Task: estimate the r2SCAN+rVV10 result for the reaction Zr(acac)* + 3 F* → Zr vacancy + ZrF3(acac)(g) at a top Zr atom (originally bonded to 6 F; already out on the surface, 6.4 Å from its lattice site) on fluorine-terminated m-ZrO2(-111) with a F surface density of 18.0 nm⁻² (in a rebuilt form of the surface, 1.33 nm² cell) (remark: not checked against measurements; includes a rearrangement of the surface; the surface has many rebuilt forms, and lower ones may exist; the surface is metastable, as it has a lower form).
Answer: ΔE_des of the etch product 3.19 eV